[SCAN] HfVSi (P4/nmm): formation energy = -0.7 eV per atom
[r2SCAN meta-GGA] Ba6ZrTe3Se5 (Fmm2): lowest optical-branch frequency at the BZ center (negative for an imaginary mode) = 39.24 cm⁻¹, average ε∞ = 5.183, static refractive index n(0) averaged over directions = 2.276
[GGA-PBEsol] Ca2HfS4 (I4/mmm): formation energy = -1.7 eV per atom
[HSE06+D3(BJ)] HfZrTiTe₃S₃ (P1, no. 1): formation energy = -1.3 eV per atom
[HSE06 hybrid DFT] IrAgCu₂ (P4/mmm, no. 123), at a pressure of 2.5 GPa: lowest optical-branch frequency at the BZ center (negative for an imaginary mode) = 85.08 cm⁻¹
[HSE06 hybrid DFT] Cs2InCl5 (I4mm): calculated bandgap energy = 4.9 eV
[DFT-LDA] Ge₃TeSe₈ (R3̄m, no. 166): cell volume per atom = 23 Å3/atom
[DFT-LDA] CsKH₂Cl₄ (I422, no. 97): lowest optical-branch frequency at the BZ center (negative for an imaginary mode) = 40.37 cm⁻¹